(100)-oriented RbCuO2 surface in C2/c, thickness t = 6.4 Å by DFT (PBEsol) => γ_surf 0.27 J/m^2
(100)-oriented Ni4Cu3Al surface in I4/mmm, thickness t = 5.4 Å by DFT (PBEsol) => γ_surf 2.28 J/m^2
(110)-oriented AgCu7 surface in P4/mmm, thickness t = 5.5 Å by r2SCAN+D3(BJ) (remark: doubtful: it includes the strain energy of another functional's geometry) => γ_surf 1.99 J/m^2
(11-20)-oriented MgGa surface in P-6m2, thickness t = 7.9 Å by vdW-DF2 (remark: doubtful: it includes the strain energy of another functional's geometry) => γ_surf 0.57 J/m^2
(100)-oriented paramontroseite vanadium dioxide surface, thickness t = 13.9 Å by WC (remark: doubtful: it includes the strain energy of another functional's geometry) => γ_surf 0.58 J/m^2
(001)-oriented Sc3PdGe3 surface in C2/m, thickness t = 12.3 Å by DFT (PBEsol) => γ_surf 1.51 J/m^2
Ta2Pt4Ni3 in C2/m, (001) surface, 22.6 Å film by DFT (PBEsol) => γ_surf 2.71 J/m^2
(11-20)-oriented Mg2NiSi surface in P6_3/mmc, thickness t = 4.1 Å by MS-PBEl (remark: doubtful: it includes the strain energy of another functional's geometry) => γ_surf 1.08 J/m^2
K2PbSSe in P21/m, (010) surface, 10.8 Å film by r2SCAN+rVV10 (remark: doubtful: it includes the strain energy of another functional's geometry) => γ_surf 0.31 J/m^2
Sc4Pd5Ag in P4/mmm, (110) surface, 9.3 Å film by DFT (r2SCAN) => γ_surf 1.24 J/m^2
(10-10)-oriented Ba2MgAu6Al surface in R-3m, thickness t = 7.9 Å by DFT (PBEsol) => γ_surf 0.77 J/m^2
(001)-oriented Ir6NiGa5 surface in Immm, thickness t = 19.1 Å by DFT (r2SCAN) (remark: doubtful) => γ_surf 1.47 J/m^2
(010)-oriented germanium(IV) sulfide surface in Fdd2, thickness t = 9.4 Å by optPBE-vdW (remark: doubtful: it includes the strain energy of another functional's geometry) => γ_surf 0.36 J/m^2
LaNiGe in P4/nmm, (100) surface, 8.4 Å film by mBEEF (remark: doubtful: it includes the strain energy of another functional's geometry) => γ_surf 0.99 J/m^2
MnRhCoZn in F-43m, (110) surface, 8.2 Å film by PET-OMat-S (machine-learned potential) => γ_surf 1.74 J/m^2
(010)-oriented Au2Sn2Sb surface in Cmc2_1, thickness t = 6.3 Å by hybrid DFT (HSE06) (remark: doubtful: it includes the strain energy of another functional's geometry) => γ_surf 0.49 J/m^2